First-principles data

HSE06//r2SCAN+rVV10 run on reconstructed F/NH-containing amorphous Si3N4 with 1.7 nm⁻² of N each substituted by 3 F, 1.16 nm² cell (remark: a rebuilt layer, which a real surface needn't reach; one patch of a glass that a learned potential made) finished: E_vac(modified) − E_vac(unmodified), each relative to the potential deep in the slab = 0.60 eV
r2SCAN+rVV10 run on GaN(0001) with three F for every four top Ga atoms, after adsorption of 1.9 HF per nm², 1.05 nm² cell (remark: a rebuilt layer, which a real surface needn't reach; the polar slab has an unscreened field) finished: E_vac(modified) − E_vac(unmodified), each relative to the potential deep in the slab = -0.75 eV
RPBE//r2SCAN+rVV10 run on 1.5 O per nm² adsorbed on fully H-capped Ge(110) (one H on every topmost Ge), 1.36 nm² cell (remark: r2SCAN+rVV10 missed its lab check on level shifts) finished: E_vac(modified) − E_vac(unmodified), each relative to the potential deep in the slab = 0.25 eV